We ran DFT (PBEsol) on a substitutional W impurity (W<sub>Fe</sub>) in bcc Fe and found that its local moment of the impurity atom is -0.4 μ_B and its change in total magnetic moment due to the defect is -2.8 μ_B.
We ran RPBE on Mo on Ni's site next to a vacancy of Ni in Ni in Fm-3m (in the lowest form on its migration path) and found that its local moment of the impurity atom is -0.2 μ_B and its change in total magnetic moment due to the defect is -4.3 μ_B.